Relaxed structures from a DFT study of the reaction Ru(Me-amd)2(CO)2* → Ru(Me-amd)2(CO)* + CO* on Al-terminated RuAl(100) precovered with 1.9 Me-amd per nm²

They can include metastable forms and reference structures, such as a clean host or a free molecule. Learned potentials proposed many of the starting structures, and made any amorphous part.

A slab (Al72C12H27N6Ru54), relaxed in rev-vdW-DF2 with the first 72 atoms held:
171
Lattice="12.6974 0 0 0 12.6974 0 0 0 30" pbc="T T F"
Al 0 0 6
Al 4.233 0 6
Al 8.465 0 6
Al 2.116 2.116 6
Al 6.349 2.116 6
Al 10.581 2.116 6
Al 0 4.233 6
Al 4.233 4.233 6
Al 8.465 4.233 6
Al 2.116 6.349 6
Al 6.349 6.349 6
Al 10.581 6.349 6
Al 0 8.465 6
Al 4.233 8.465 6
Al 8.465 8.465 6
Al 2.116 10.581 6
Al 6.349 10.581 6
Al 10.581 10.581 6
Ru 2.116 0 7.496
Ru 6.349 0 7.496
Ru 10.581 0 7.496
Ru 0 2.116 7.496
Ru 4.233 2.116 7.496
Ru 8.465 2.116 7.496
Ru 2.116 4.233 7.496
Ru 6.349 4.233 7.496
Ru 10.581 4.233 7.496
Ru 0 6.349 7.496
Ru 4.233 6.349 7.496
Ru 8.465 6.349 7.496
Ru 2.116 8.465 7.496
Ru 6.349 8.465 7.496
Ru 10.581 8.465 7.496
Ru 0 10.581 7.496
Ru 4.233 10.581 7.496
Ru 8.465 10.581 7.496
Al 0 0 8.993
Al 4.233 0 8.993
Al 8.465 0 8.993
Al 2.116 2.116 8.993
Al 6.349 2.116 8.993
Al 10.581 2.116 8.993
Al 0 4.233 8.993
Al 4.233 4.233 8.993
Al 8.465 4.233 8.993
Al 2.116 6.349 8.993
Al 6.349 6.349 8.993
Al 10.581 6.349 8.993
Al 0 8.465 8.993
Al 4.233 8.465 8.993
Al 8.465 8.465 8.993
Al 2.116 10.581 8.993
Al 6.349 10.581 8.993
Al 10.581 10.581 8.993
Ru 2.116 0 10.489
Ru 6.349 0 10.489
Ru 10.581 0 10.489
Ru 0 2.116 10.489
Ru 4.233 2.116 10.489
Ru 8.465 2.116 10.489
Ru 2.116 4.233 10.489
Ru 6.349 4.233 10.489
Ru 10.581 4.233 10.489
Ru 0 6.349 10.489
Ru 4.233 6.349 10.489
Ru 8.465 6.349 10.489
Ru 2.116 8.465 10.489
Ru 6.349 8.465 10.489
Ru 10.581 8.465 10.489
Ru 0 10.581 10.489
Ru 4.233 10.581 10.489
Ru 8.465 10.581 10.489
Al 4.237 4.23 11.944
Al 6.35 6.348 11.944
Al 2.114 6.354 11.944
Al 4.232 8.466 11.944
Al 8.467 8.459 11.944
Al 6.343 10.583 11.944
Al 4.224 0.002 11.962
Al 8.469 0.013 11.969
Al 2.113 2.103 11.969
Al 6.358 2.114 11.963
Al 10.577 2.12 11.99
Al 8.484 4.213 11.97
Al 12.684 4.229 11.969
Al 10.583 6.34 11.962
Al 12.695 8.474 11.963
Al 2.097 10.6 11.97
Al 10.594 10.585 11.969
Al 0.004 12.693 11.99
Ru 0.006 2.122 13.513
Ru 4.208 2.121 13.524
Ru 2.109 4.225 13.472
Ru 6.35 4.237 13.511
Ru 0.005 6.324 13.524
Ru 8.46 6.346 13.511
Ru 4.238 6.354 13.515
Ru 2.121 8.466 13.511
Ru 6.343 8.459 13.514
Ru 10.576 8.49 13.524
Ru 4.23 10.576 13.511
Ru 8.472 10.588 13.471
Ru 6.374 12.693 13.524
Ru 10.575 12.691 13.519
Ru 2.089 0.038 13.587
Ru 8.493 2.077 13.589
Ru 10.62 4.205 13.587
Ru 12.658 10.609 13.589
Al 4.243 -0.001 14.74
Al 6.339 2.118 14.742
Al 4.21 4.234 14.743
Al 8.477 4.217 14.748
Al 2.118 6.327 14.742
Al 10.58 6.359 14.74
Al 0.001 8.455 14.742
Al 8.463 8.486 14.74
Al 2.101 10.593 14.748
Al 6.37 10.579 14.74
Al 6.352 6.345 14.774
Al 4.229 8.468 14.774
Al 2.072 2.174 14.947
Al 0.058 4.189 14.947
Al 8.508 12.639 14.949
Al 12.642 0.059 14.956
Al 10.64 2.061 14.956
Al 10.522 10.624 14.95
N 12.463 0.222 16.906
N 10.805 1.884 16.906
N 2.109 2.565 16.889
N 0.452 4.226 16.889
N 10.107 10.565 16.891
N 8.45 12.227 16.89
H 3.336 0.893 17.14
H 9.659 3.619 17.078
H 11.484 5.463 17.14
H 1.494 11.764 17.08
H 7.204 1.186 17.15
H 11.758 9.312 17.151
C 11.578 0.997 17.549
C 1.432 3.547 17.503
C 9.109 11.227 17.497
C 7.437 0.242 17.668
C 3.101 1.829 17.671
C 9.99 2.783 17.716
C 12.419 5.223 17.671
C 10.816 9.549 17.669
C 0.66 12.099 17.717
H 4.054 2.381 17.785
H 0.279 6.172 17.784
H 10.252 8.6 17.754
H 6.485 12.379 17.752
H 9.084 2.301 18.121
H 0.172 11.196 18.121
H 10.552 3.225 18.554
H 1.104 12.659 18.556
H 7.782 0.499 18.683
H 2.734 1.55 18.672
H 12.139 4.858 18.673
H 11.075 9.894 18.683
C 1.826 3.941 18.913
C 8.67 10.793 18.882
H 8.862 9.727 19.042
H 7.598 10.964 19.026
C 11.444 0.863 19.053
H 2.888 3.745 19.097
H 1.648 5.008 19.089
H 10.427 1.106 19.384
H 11.677 12.542 19.382
H 12.133 1.545 19.581
H 1.251 3.381 19.67
H 9.203 11.349 19.672
